Calculated properties

Task: estimate the HSE06 ΔSCF on r²SCAN+rVV10 geometries result for an N atom (in C16H40N4Ta; bonded to 2 C and Ta; one of 2 alike) of reacted Ta(NtBu)(NEt2)3 (turned into C16H40N4Ta (with H from the slab, on O)) on hydroxylated monoclinic HfO2 (-111) facet with 2.3 terminal OH and 2.3 μ-OH groups per nm² (adsorption density 0.57 nm⁻²) (remark: not checked against measurements; other products may be lower).
Answer: core-level N 1s binding-energy shift relative to N bonded to 2 C and Ta in gaseous Ta(NtBu)(NEt2)3 -0.24 eV